First-principles data

According to r²SCAN, Mg4CsPAs2 [No. 123] (-1% isotropic strain within the (100) plane) has a lowest q = 0 optical phonon frequency ν_opt (minus sign if imaginary) of 45.10 1/cm, an average high-frequency dielectric constant of 6.277 and a mean long-wavelength refractive index of 2.506.

According to GGA-PBEsol, the zirconium platinum gallium antimonide Zr2Pt2GaSb [No. 122] (+0.8% uniaxial strain parallel to [110]) has a lowest q = 0 optical phonon frequency ν_opt (minus sign if imaginary) of 96.93 1/cm.

At the r²SCAN level, K2Ba2AsP [P-4m2] shows a lowest q = 0 optical phonon frequency ν_opt (minus sign if imaginary) of 58.83 1/cm, an average high-frequency dielectric constant of 5.495 and a mean long-wavelength refractive index of 2.344.

At the r²SCAN level, Sr5SSe4 [No. 139] (pressure: 2 GPa) shows a lowest q = 0 optical phonon frequency ν_opt (minus sign if imaginary) of 43.79 1/cm, an average high-frequency dielectric constant of 4.688, a mean long-wavelength refractive index of 2.165 and a birefringence Δn (ne − no) of -0.002.

According to r2SCAN+rVV10, Hf2S2SeTe [P3m1] has a lowest q = 0 optical phonon frequency ν_opt (minus sign if imaginary) of 20.77 1/cm.

At the GGA-PBEsol level, Ga6ZnSiN8 [No. 111] shows a lowest q = 0 optical phonon frequency ν_opt (minus sign if imaginary) of 141.6 1/cm, an average high-frequency dielectric constant of 5.921, a directionally averaged lattice thermal conductivity κL at 300 K of 66.90 W/m·K, a lattice thermal conductivity perpendicular to the c axis at 300 K of 67.47 W/m·K, a c-axis phonon thermal conductivity κph at T = 300 K of 65.76 W/m·K and an average κL at 300 K (isotopically pure) of 70.82 W/m·K.

At the GGA-PBEsol level, Bi3O4Cl [No. 123] (using the Bi3O4Br cell parameters) shows a lowest q = 0 optical phonon frequency ν_opt (minus sign if imaginary) of 50.70 1/cm, an average high-frequency dielectric constant of 6.296, a mean long-wavelength refractive index of 2.509 and a birefringence Δn (ne − no) of -0.180.

According to GGA-PBEsol, high-pressure clinoenstatite (MgSiO3) [C2/c] (-2.25% biaxial strain in the (001) plane) has a lowest q = 0 optical phonon frequency ν_opt (minus sign if imaginary) of 160.0 1/cm.

At the r²SCAN level, the Hf-Pd-Ga compound HfPdGa [No. 187] shows a lowest q = 0 optical phonon frequency ν_opt (minus sign if imaginary) of 95.36 1/cm.

According to r²SCAN, NiCoGe2Si2 [No. 166] has a lowest q = 0 optical phonon frequency ν_opt (minus sign if imaginary) of 93.87 1/cm.

At the PET-MAD-S 1.6 (machine-learned potential) level, the thallium copper oxide TlCu3O2 [No. 3] (pressure: 20 GPa) shows a lowest q = 0 optical phonon frequency ν_opt (minus sign if imaginary) of 11.43 1/cm.

According to GGA-PBEsol, Si2CGe [R3m] has a lowest q = 0 optical phonon frequency ν_opt (minus sign if imaginary) of 52.13 1/cm.